parallel-plate capacitor of wurtzite-type Al₀.₆₇Sc₀.₃₃N(0001) with both Pt(111) plates grounded, 8 cation planes thick, ordered alloy with zigzag chains of the rarer cation, fcc Pt strained to fit the film, abrupt single-domain model, polarized from bottom to top, with one added N atom in the layer of cation plane 7 from the bottom, one per 55 Å², neutral cell; LDA on r²SCAN+rVV10 geometries (remark: not checked against measurements); defect formation energy of the additional N, from N₂ at 0 K, without corrections 2.13 eV